First-principles data

Formula & Space group & Case & Method & Electron band mass [m0] \\
\hline
rhombohedral cadmium metastannate & - & -1.2% axial strain in the [1-100] direction & HSE & 0.22 \\
MgCd4SeTe4 & R3m & - & GGA-PBEsol & 0.08 \\
MgCu2SiSSe3 & Cm & under biaxial strain of +1.6% in the (001) plane & r²SCAN & 0.19 \\
Ba2SOCl2 & C2 & - & rev-vdW-DF2 & 1.03 \\